First-principles data

formula	space group	case	functional	result
Al2IrO6	P42/mnm	(110) facet	RPBE	adsorption energy of whole H2O in RPBE -0.86 eV
ordered CdTe0.75Se0.25	Pmm2	(010) facet	band alignment in G0W0 (on r2SCAN's bands)	ionisation energy by G0W0 6.32 eV; electron affinity by G0W0 at the most stable face 4.73 eV
monoclinic Cu2SiS3	-	Hg incorporated on the Si sublattice	the study of a defect (r2SCAN, against HSE06's band edges)	defect's formation energy in mid-gap, under the growth that favours it 1.68 eV
ScAsS	Pnma	-	r2SCAN+rVV10	formation energy -1.6 eV/atom